DFT results

| Formula | Symmetry | System | Functional | Remark | Result |
|---|---|---|---|---|---|
| hexagonal Ti3C2Ta | P6_3/mmc | - | SevenNet-0 (machine-learned potential) | - | minimum optical phonon frequency ω_min at the Γ point (imaginary modes negative) 29.33 cm^-1 |
| FrRuCl2F4 | P-1 | - | LDA | not the ground state; doubtful: it includes the strain energy of another functional's geometry | formation energy from the elements -1.85 eV per atom |
| orthorhombic CsPSSe2 | Immm | - | PET-OMAD-S (machine-learned potential) | - | minimum optical phonon frequency ω_min at the Γ point (imaginary modes negative) 11.46 cm^-1 |
| VMo2NbC4 | Cmmm | - | PET-MAD-S 1.6 (machine-learned potential) | - | Hill-averaged shear modulus GH 128.3 GPa; Young's modulus E in the Hill approximation 331.3 GPa; VRH Poisson's ratio 0.291; polycrystalline longitudinal elastic wave velocity vl 7.487 km s⁻¹; polycrystalline transverse sound velocity 4.063 km s⁻¹; Debye temperature from elastic constants 621.3 K |
| rhombohedral Ga3InAs4 | R3m | - | PET-OMat-S (machine-learned potential) | - | minimum optical phonon frequency ω_min at the Γ point (imaginary modes negative) 37.84 cm^-1 |
| tetragonal Au3Ta2 | P4/nmm | - | HSE06 | - | calculated band gap 0.00 eV |
| rhombohedral NbTiP2 | R3m | in the unit cell of ScNbP2 | PBEsol | - | resistivity–mean free path product in the basal plane 14.71 10⁻¹⁶ Ω m²; ρλ figure of merit for c-axis transport 10.66 10⁻¹⁶ Ω m² |
| hexagonal Li6AsSb | P-6m2 | - | PBEsol | - | C13 2.11 GPa; C33 85.38 GPa; C44 18.40 GPa; VRH Poisson's ratio 0.176; polycrystalline longitudinal elastic wave velocity vl 4.926 km s⁻¹; polycrystalline transverse sound velocity 3.088 km s⁻¹ |